crystal	system	method	remark	H_rel (298 K, separated reactants as zero) [kJ mol⁻¹]
reactant complex (RC) of the protolysis PtCl2(CO)2(g) + CH3CH2OH(g) → Pt(CH3CH2O)Cl(CO)2(g) + HCl(g)	singlet	ωB97M-V//ωB97X-D3(BJ)	not checked against measurements	-28.1
an intermediate of the gas-phase ligand exchange Rh(EtCp)(CO)2 + Al(CH3)3 → Rh(CH3)(CO)2 + Al(EtCp)(CH3)2	singlet, with both the old and the new bonds	r2SCAN-D4//ωB97X-D3(BJ)	not checked against measurements	14.4
the reactant complex of the gas-phase ligand exchange Co(tmeda)Cl2 + SiH2I2 → Co(tmeda)ClI + SiH2ClI	quartet; tmeda: tetramethylethylenediamine	PW6B95-D3(BJ)//ωB97X-D3(BJ)	not checked against measurements	-30.0
reactant complex (RC) for the abstraction Ti(CH3)Cl3(g) + H(g) → Ti(CH2)Cl3(g) + H2(g)	doublet	PW6B95-D3(BJ)//ωB97X-D3(BJ)	not checked against measurements	-1.0
gas-phase PtF6 + SiCl3 abstraction product complex before separation into PtF5 and SiCl3F	doublet	r2SCAN-D4//ωB97X-D3(BJ)	not checked against measurements; strong spin-orbit coupling is left out	-479.6
reactant complex of the gas-phase silylation ScCp2Cl + Si2H6 → Sc(SiH3)Cp2 + SiH3Cl	singlet	ωB97M-V//ωB97X-D3(BJ)	not checked against measurements	-31.9
pre-reaction complex for the gas-phase abstraction reaction Pt(CH3)2(CO)2 + CH3 → Pt(CH2)(CH3)(CO)2 + CH4	doublet	PW6B95-D3(BJ)//ωB97X-D3(BJ)	not checked against measurements	-17.9
the reactant complex of the gas-phase silylation ReCl5 + Si2H6 → Re(SiH3)Cl4 + SiH3Cl	triplet	ωB97M-V//ωB97X-D3(BJ) (ωB97X-V for some structures)	not checked against measurements; strong spin-orbit coupling is left out	-9.1